Computed values

Formula & Symmetry & Functional & Result \\
\hline
rhombohedral Zn₆Mn₃Hf₄ & R3̄m & DFT-r2SCAN & volume 16 Å³/atom \\
tetragonal VLiO₂ & I4₁/amd & r2SCAN+U & calculated least direct gap 0.59 eV \\
LaGaAl & P63/mmc & DFT-r2SCAN & volume 25 Å³/atom \\
rhombohedral MnVH₄ & R3̄m & DFT-r2SCAN & net magnetic moment 0.0 μB/atom \\